| crystal | system | method | remark | result |
|---|---|---|---|---|
| hydrogen-passivated Si(100)-2×1 surface with one hydrogen atom on each dimer atom | etch step (*Si)2(*SiH)Si(NH2) + HCl(g) → (*Si)2SiCl(NH2) + *SiH2 (HCl breaking the Si-Si dimer bond), cell area 1.18 nm² | HSE06-D3(BJ)//r2SCAN+rVV10 | r2SCAN+rVV10 missed its lab check on barriers; a higher saddle may lie on the way; a proton is already shared or passed in the adsorbed state | activation barrier (from the adsorbed state) 1.54 eV |
| sodium- and indium-codoped wurtzite ZnO, with 8.33% and 8.33% of cation sites occupied, respectively | zero external stress, single Zn40Na4In4O48 SQS cell, lowest-lying free (unconstrained) switching path found, 48-f.u. cell | HSE06 on r2SCAN+rVV10 geometries | not checked against measurements | switching barrier 49.4 meV per formula unit |
| rutile TiO2 | Co atom occupying a Ti lattice site, charge 0, spin 1/2, about C1 symmetry, nucleus: O with 1 Co at 1.85 Å and 2 Ti at 1.96 to 2.06 Å, 1.85 Å from the atom with the most spin | PBEsol on HSE06 geometries | a lower, rearranged state exists | isotropic ¹⁷O hyperfine coupling a -2.09 MHz; axial ¹⁷O hyperfine coupling b (A∥ = a + 2b) -14.5 MHz; quadrupole coupling eQVzz/h of ¹⁷O -5.05 MHz; net spin on the atom (in its Voronoi cell) 0.080 electrons |
| (101)-oriented α-cristobalite SiO2 with a single-silanol surface concentration of 4.9 × 10¹⁴ cm⁻² | C atom (in C7H9Mn; bonded to H, 2 C and Mn; one of 4 alike) of the adsorbed product of the step O-H* + Mn(EtCp)2 → O-Mn(EtCp)* + EtCpH, adsorption density 0.61 nm⁻² | r2SCAN ΔSCF on r2SCAN+rVV10 geometries | not checked against measurements; the free molecule's spin state is unsure; the product may have lower forms | core-level C 1s binding-energy shift (relative to C bonded to 4 H in gaseous CH4) -1.46 eV; initial-state part of the C 1s shift (relative to C bonded to 4 H in gaseous CH4) 0.72 eV; final-state (screening) part of the C 1s shift (relative to C bonded to 4 H in gaseous CH4) -2.18 eV |